DFT results

| crystal | space group | system | theory | remark | result |
|---|---|---|---|---|---|
| Pb2TiO4 | I4/mmm | on the lattice of Ca2TiO4 | GLLB-SC | doubtful | conduction-band effective mass 0.79 m_0 |
| CoZr4N5 | I4/m | spins ferromagnetic | GGA-PBEsol | - | E_form -1.5 eV/atom |
| ordered Nb0.75Ta0.25Mo | P4/mmm | - | DFT-LDA | - | average DOS within approximately ±0.2 eV of the Fermi level 0.644 states/eV per atom |
| Hf2MnIn | P4/mmm | - | vdW-DF2 | - | incompressibility 94 GPa |
| C6H12O2 | P-1 | - | HLE17 | - | theoretical minimum vertical band gap 5.891 eV |
| Mn2FeSi | F-43m | - | GGA-PBEsol | doubtful | c11 388.3 GPa; c12 187.7 GPa; c44 183.0 GPa; polycrystalline Poisson's ratio ν (Hill average) 0.262; longitudinal sound velocity v_l (polycrystalline) 7.660 km s⁻¹; v_t (polycrystal) 4.348 km s⁻¹ |
| YCu2Sn2 | P4/nmm | +2% biaxial strain in the (001) plane, other dimensions held | DFT-LDA | doubtful | average DOS within approximately ±0.2 eV of the Fermi level 0.336 states/eV per atom |
| Pb7Se3Te4 | R-3m | - | r2SCAN meta-GGA | - | mean atomic volume 32 A^3/atom |